Calculated properties

Compound, Space group, System, Functional, Remark, net magnetic moment μ [μB/atom]
FeIr6Cu, P4/mmm, -2.4% [110] uniaxial strain, HSE12s, -, 0.85
MnAs2O6, P-31m, constrained to the MnSb2O6 lattice, r2SCAN meta-GGA, -, 0.56
FeIr3, Pm-3m, -, r²SCAN+SOC, -, 0.94
Ba2MoWO6, Fm-3m, -, MS2, doubtful: the cell isn't fully relaxed, 0.18
Ni9AuSn2, P4/mmm, -, BLYP, -, 0.14
GdCuSTe, R-3m, "+1% uniaxial deformation along [0001], cell otherwise fixed", DFT (PBEsol), -, 1.75
Ti2CrIr2NiGa2, P-4m2, -, BEEF-vdW, -, 0.14
Li4CoSn2S7, C2, -, ωB97X, -, 0.21
Co2CrGaO6, R3, -, WC, -, 0.30
Heusler InMnAu2, -, constrained to the MgMnAu2 lattice, r2SCAN meta-GGA, -, 1.03
Ni2SiO4, Fd-3m, -0.5% uniaxial strain along [111], mBJ, -, 0.57
Ti2ZrMoSe8, C2/m, -, r2SCAN meta-GGA, -, 0.18
Fe2Pd, P-3m1, constrained to the Fe2Ni lattice, PBEsol+SOC, -, 1.88
Mn2Ge, P6_3/mmc, (0001) in-plane biaxial strain of +1.5%, optPBE-vdW, -, 1.38
CoNiFe6, Cmmm, +6.75% shear strain between [010] and [100], r²SCAN+rVV10, -, 2.34
Ti3Cr2C2N3, I4mm, at 12 GPa, DFT (PBEsol), -, 0.27
UWB4, Cmmm, -, r2SCAN meta-GGA, doubtful, 0.31
USn, I41/amd, -, PBEsol+SOC, -, 1.11
ZrFe2Sn, Fm-3m, constrained to the ZrRu2Sn lattice, WC, -, 0.77
NbCo2Ir, Fm-3m, -, LAK, -, 1.16
Mn6FeGaO2, Fm-3m, -, MS-B86bl, -, 2.23
IrCo4Ni, P3m1, -, DFT-LDA, -, 1.10
C8H12Cl4N4O2V2, P-1, at 0.5 GPa, r²SCAN+rVV10, -, 0.06
ZrMn2Zn3, P4/mmm, -, r2SCAN meta-GGA, -, 0.00